Simulation summary

- orthorhombic rhodium germanide (Rh₅Ge₃) (space group Pbam), (010) facet, outermost layer RhGe, subsurface Rh and, on the other side, outermost layer Rh, subsurface Ge: r²SCAN avg. surface energy γs 1.77 J m-2, azimuthally averaged mean surface stress (tensile > 0) 2.2 N/m
- orthorhombic V₃GeC (space group Cmcm), (010) facet, outermost layer a half-occupied layer of Ge, subsurface Ge and, on the other side, outermost layer a half-occupied layer of Ge, subsurface 2 V: r²SCAN avg. surface energy γs 2.37 J m-2, azimuthally averaged mean surface stress (tensile > 0) 2.7 N/m
- Mn3Co4Ga (space group I4/mmm), (101) surface, ending in Co over Mn, Co and Mn and, on the other side, ending in Ga over Co: r²SCAN avg. surface energy γs 2.46 J m-2, azimuthally averaged mean surface stress (tensile > 0) -0.8 N/m
- monoclinic lanthanum platinum oxide (La₅Pt₂O₁₂) (space group C2/m), (001) facet, outermost layer La, subsurface 2 O and, on the other side, outermost layer LaO₂, subsurface 2 O: r²SCAN avg. surface energy γs 0.98 J m-2, azimuthally averaged mean surface stress (tensile > 0) 0.3 N/m
- LaRu4P12 (space group Im-3), (211) surface, ending in P over LaRu2 and, on the other side, ending in P over P, P, P and Ru2P2: r²SCAN avg. surface energy γs 1.73 J m-2, azimuthally averaged mean surface stress (tensile > 0) 0.0 N/m
- triclinic vanadium sulfide (V₃S₅) (space group P1), (011̄) facet, outermost layer a half-occupied layer of V, subsurface 5 S: r²SCAN avg. surface energy γs 0.55 J m-2, azimuthally averaged mean surface stress (tensile > 0) -0.3 N/m
- rhombohedral CuGePS (space group R3m), (011̄2) facet, outermost layer PS, subsurface CuGe and, on the other side, outermost layer CuGe, subsurface PS: r²SCAN avg. surface energy γs 0.71 J m-2, azimuthally averaged mean surface stress (tensile > 0) 1.1 N/m
- hexagonal niobium aluminum carbide (Nb₃AlC₂) (space group P6₃/mmc), (101̄1) facet, outermost layer Al (out of AlC), subsurface Nb, Nb, C (out of AlC), Nb, C, AlC and Nb and, on the other side, outermost layer Nb, subsurface C, Al (out of AlC), Nb, Nb, Nb, C (out of AlC) and C: r²SCAN avg. surface energy γs 2.36 J m-2, azimuthally averaged mean surface stress (tensile > 0) 2.2 N/m
- rhombohedral Sb₁₆Se₃ (space group R3̄m), (101̄4) facet, outermost layer Sb, subsurface Sb, Sb, Se and Sb and, on the other side, outermost layer Se, subsurface Sb: r2SCAN+rVV10 avg. surface energy γs 0.50 J m-2, azimuthally averaged mean surface stress (tensile > 0) 0.8 N/m
- tetragonal lanthanum manganese iridium silicide (LaMnIrSi₂) (space group I4̄m2), (101) facet, outermost layer Mn, subsurface Si and, on the other side, outermost layer La, subsurface Ir: r²SCAN avg. surface energy γs 1.61 J m-2, azimuthally averaged mean surface stress (tensile > 0) 1.0 N/m
- cubic Ru-Sn compound Ru₃Sn₇ (space group Im3̄m), (100) facet, outermost layer 2 Sn, subsurface RuSn₄ and, on the other side, outermost layer RuSn₄, subsurface Ru₄Sn₄: r²SCAN avg. surface energy γs 1.27 J m-2, azimuthally averaged mean surface stress (tensile > 0) -0.7 N/m
- hexagonal Ba-Rh-Au-Zn compound Ba₄RhAuZn₂ (space group P6̄m2), (0001) facet, outermost layer Ba, subsurface RhZn and, on the other side, outermost layer Ba, subsurface AuZn: r2SCAN+rVV10 avg. surface energy γs 0.27 J m-2, cleavage energy 34.1 meV/Å^2, azimuthally averaged mean surface stress (tensile > 0) -0.2 N/m
- tetragonal titanium platinum gallium antimonide (Ti₂Pt₂GaSb) (space group I4̄2d), (101) facet, outermost layer Pt, subsurface TiSb, Pt and TiGa and, on the other side, outermost layer TiSb, subsurface Pt and TiGa: r²SCAN avg. surface energy γs 1.83 J m-2, occupied surface-state level above the bulk VBM 0.23 eV, depth of empty surface states below the conduction band minimum 0.45 eV, azimuthally averaged mean surface stress (tensile > 0) 2.0 N/m
- AgPdRhO4 (space group Imma), (001) surface, ending in 2 O over 2 Rh and, on the other side, ending in Ag over 2 O: r²SCAN avg. surface energy γs 1.23 J m-2, azimuthally averaged mean surface stress (tensile > 0) 0.0 N/m
- tetragonal Mg-In-Sn compound MgIn₂Sn (space group P4mm), (001) facet, outermost layer In, subsurface In and Mg and, on the other side, outermost layer Sn, subsurface Mg: r²SCAN avg. surface energy γs 0.31 J m-2, azimuthally averaged mean surface stress (tensile > 0) 0.9 N/m
- orthorhombic zirconium oxide (Zr₆O₁₁) (space group Pmm2), (011) facet, outermost layer O, subsurface 2 Zr and, on the other side, outermost layer O, subsurface O, 2 Zr, O, O, O, O, 2 Zr, O, O, O and O: r²SCAN avg. surface energy γs 1.37 J m-2, azimuthally averaged mean surface stress (tensile > 0) 3.4 N/m
- tetragonal Ti-W compound TiW₃ (space group P4/mmm), (001) facet, outermost layer TiW, subsurface 2 W and, on the other side, outermost layer 2 W, subsurface TiW: r²SCAN avg. surface energy γs 3.69 J m-2, azimuthally averaged mean surface stress (tensile > 0) 1.6 N/m
- tetragonal ordered Hg₀.₂₅Cd₀.₇₅Te (space group I4̄2m), (110) facet, outermost layer HgCdTe₂, subsurface Cd₂Te₂ and, on the other side, outermost layer Cd₂Te₂, subsurface HgCdTe₂: r2SCAN+rVV10 avg. surface energy γs 0.34 J m-2, azimuthally averaged mean surface stress (tensile > 0) 0.3 N/m
- monoclinic Sr-Mg-Ag compound SrMg₁₁Ag (space group C2/m), (110) facet, outermost layer Mg, subsurface Mg₃Ag and, on the other side, outermost layer Mg, subsurface SrMg₄: r²SCAN avg. surface energy γs 0.76 J m-2, azimuthally averaged mean surface stress (tensile > 0) 0.3 N/m
- orthorhombic Co-Ni compound Co₇Ni₃ (space group Amm2), (001) facet, outermost layer CoNi, subsurface 2 Co and, on the other side, outermost layer CoNi, subsurface CoNi and 2 Co: r²SCAN avg. surface energy γs 2.46 J m-2, azimuthally averaged mean surface stress (tensile > 0) 3.0 N/m
- orthorhombic Mg-In compound Mg₅In₃ (space group Fmmm), (111) facet, outermost layer In, subsurface Mg and, on the other side, outermost layer Mg, subsurface In, Mg and In: r²SCAN avg. surface energy γs 0.69 J m-2, azimuthally averaged mean surface stress (tensile > 0) 1.0 N/m
- CsCl-type HgHo, (100) facet, outermost layer Ho, subsurface Hg and, on the other side, outermost layer Hg, subsurface Ho: r²SCAN avg. surface energy γs 1.31 J m-2, azimuthally averaged mean surface stress (tensile > 0) 0.6 N/m
- monoclinic barium scandium oxide (Ba₂Sc₂O₅) (space group C2/c), (101̄) facet, outermost layer ScO, subsurface O and, on the other side, outermost layer Ba, subsurface 2 O: r²SCAN avg. surface energy γs 0.80 J m-2, occupied surface-state level above the bulk VBM 0.46 eV, azimuthally averaged mean surface stress (tensile > 0) -0.3 N/m
- MgCd2ZnSe4 (space group I-4), (110) surface, ending in CdZnSe2 over Se and, on the other side, ending in Se over MgCd: r2SCAN+rVV10 avg. surface energy γs 0.53 J m-2, azimuthally averaged mean surface stress (tensile > 0) 0.3 N/m